First-principles data

DFT (LDA) run on Mn6MgInC2 (space group Fm-3m) (remark: doubtful: it includes the strain energy of another functional's geometry) finished: energy of mixing from Mn3InC and Mn3MgC in the Pm-3m structure = -6.644 meV/atom